DFT results

Within RPA, on RPBE's structures, a (100)-oriented surface of A15 Mo3Os is found to have an adsorption energy of CO in the RPA of -1.69 eV.
Within RPA, on RPBE's structures, a (101)-oriented surface of Ge2Pt [No. 58] is found to have an adsorption energy of CO in the RPA of -0.60 eV.
Within the study of adsorption in the RPA (on RPBE's orbitals and r2SCAN+rVV10's structures), a (10-10)-oriented surface of C2PtRb2 [No. 164] (sites: 1) is found to have an adsorption energy of CO in the RPA of -0.43 eV.
Within RPA, on RPBE's structures, a (001)-oriented surface of CuGe2Hf2 [No. 12] is found to have an adsorption energy of CO in the RPA of -0.86 eV.